Compound & Symmetry & Theory & Result \\
\hline
Sn$_8$Lu$_3$Cs$_5$O$_{23}$ & P$\bar{1}$, No. 2 & DFT (r2SCAN) & density 5.58 g/cm³; cohesive energy 4.95 eV/atom \\
PSCl & Cm & r²SCAN+D4 & density 1.93 g/cm³ \\
CdSb$_2$Se & P6$_3$/mmc, No. 194 & r²SCAN+rVV10 & density 5.54 g/cm³; energy above competing phases 164 meV/atom; cohesive energy 2.60 eV/atom; states at Fermi level 0.01 per eV per atom \\
Cu$_2$SrO$_3$ & Pmmm, No. 47 & DFT (r2SCAN) & density 5.55 g/cm³; energy above competing phases 37 meV/atom; cohesive energy 4.52 eV/atom; states at Fermi level 0.09 per eV per atom \\
S3O8 & Cm & r²SCAN+rVV10 & density 2.28 g/cm³; cohesive energy 4.01 eV/atom \\
ZrCuCsS$_3$ & Cmcm, No. 63 & DFT (r2SCAN) & density 4.40 g/cm³; energy above competing phases -99 meV/atom; cohesive energy 4.69 eV/atom \\
IrBaAs & P$\bar{6}$m2, No. 187 & DFT (r2SCAN) & density 8.78 g/cm³; cohesive energy 4.76 eV/atom; states at Fermi level 0.938 per eV per atom \\
TlBiS2 & R3m & r²SCAN+rVV10 & density 7.35 g/cm³; energy above competing phases 14 meV/atom; cohesive energy 3.25 eV/atom \\